Simulation summary

[PET-OMAD-S (machine-learned potential)] orthorhombic ordered Ga0.25In0.75N (space group Pmn2_1, No. 31): average volume per atom = 14.4 Å³ per atom
[DFT (r2SCAN)] tetragonal Zn8Cd (space group I4/mmm, No. 139) (remark: without LO-TO splitting): highest optical phonon frequency at Γ = 166 cm-1
[rev-vdW-DF2] rhombohedral WS2, [1-100], [11-20] shear strain component = +4.5%: strain energy = 10.72 meV per atom, shear stress = 4.229 GPa
[DFT (PBEsol)] tetragonal TiZr2Zn (space group P4/mmm, No. 123) (remark: doubtful: it relaxed to a cell whose proportions differ from the given one's by over 8%; without LO-TO splitting): highest optical phonon frequency at Γ = 235 cm-1
[HISS] cubic ZrCaO3 (space group Pm-3m, No. 221), in the unit cell of CaGeO3: theoretical smallest direct gap = 5.784 eV
[DFT (PBEsol)] monoclinic Zn6S5O (space group Pm, No. 6): heat of formation = -0.88 eV/atom
[BEEF-vdW] tetragonal AgPd3Hf2 (space group P4mm, No. 99): elastic stiffness coefficient c33 = 221.3 GPa, elastic stiffness coefficient c44 = 62.75 GPa, Poisson's ratio (Voigt–Reuss–Hill average) = 0.323, speed of sound (longitudinal, polycrystalline) = 4.199 km s⁻¹, polycrystalline shear wave velocity = 2.147 km s⁻¹, Debye temperature from elastic constants = 274.2 K
[hybrid DFT (HSE06)] hexagonal Ni2La2GeAs (space group P-6m2, No. 187): heat of formation = -1.01 eV/atom
[hybrid DFT (HSE06)] half-Heusler SnCuMg: theoretical energy gap = 0.00 eV
[SevenNet-0 (machine-learned potential)] monoclinic Au2SnSb (space group Pm, No. 6): Voigt–Reuss–Hill shear modulus = 8.30 GPa, aggregate Young's modulus Y (VRH) = 24.01 GPa, Poisson's ratio (Voigt–Reuss–Hill average) = 0.446, speed of sound (longitudinal, polycrystalline) = 2.740 km s⁻¹, polycrystalline shear wave velocity = 0.854 km s⁻¹, Debye temperature from elastic constants = 101.6 K
[hybrid DFT (HSE06)] rhombohedral Mn3CaO6 (space group R3, No. 146): theoretical energy gap = 2.62 eV
[DFT-LDA] Ta2GaC MAX phase (space group P63/mmc): average volume per atom = 13.7 Å³ per atom
[DFT (r2SCAN)] Y2Se3 (space group R-3c): average volume per atom = 28.9 Å³ per atom
[DFT (PBEsol)] rhombohedral AuSr2P (space group R-3m, No. 166): elastic stiffness coefficient c33 = 35.63 GPa, elastic stiffness coefficient c44 = 27.38 GPa, Poisson's ratio (Voigt–Reuss–Hill average) = 0.272, speed of sound (longitudinal, polycrystalline) = 3.295 km s⁻¹, polycrystalline shear wave velocity = 1.844 km s⁻¹, Debye temperature from elastic constants = 196.3 K
[DFT-LDA] rhombohedral InZr2N (space group R-3m, No. 166) (remark: without LO-TO splitting): highest optical phonon frequency at Γ = 543 cm-1
[DSH] CdAu2F8 (space group C2/m), on the lattice of MgAu2F8: theoretical energy gap = 6.07 eV
[HISS] tetragonal ZnYSi (space group I4_1md, No. 109): theoretical energy gap = 0.00 eV
[AM05] rhombohedral SnCdLi2Br6 (space group R3, No. 146): average volume per atom = 27.7 Å³ per atom
[DFT (r2SCAN)] tetragonal AgSrGe3 (space group I4mm, No. 107): phonon resistivity ρph perpendicular to c at room temperature = 21.54 μΩ cm, e-ph resistivity at room temperature (I ∥ c) = 175.3 μΩ cm, e-ph coupling constant = 0.690, electron mean free path λ (300 K) = 6.817 nm
[SCAN+rVV10] Mo3Bi (space group Pm-3n) (remark: doubtful): DOS within ~0.2 eV of EF = 0.720 states/eV per atom
[SevenNet-l3i5 (machine-learned potential)] hexagonal BiLi3 (space group P6_3/mmc, No. 194): average volume per atom = 21.3 Å³ per atom
[MACE-MPA-0+D3(BJ) (machine-learned potential)] monoclinic PtHgCl6 (space group C2/m, No. 12): heat of formation = -0.65 eV/atom
[DFT (PBEsol)] CuAu-type InCuSe2: total-energy difference E − E_I-42d = 3.40 meV per atom
[DFT (r2SCAN)] monoclinic ZrSnNa2Se4 (space group P2/m, No. 10) (remark: without LO-TO splitting): highest optical phonon frequency at Γ = 221 cm-1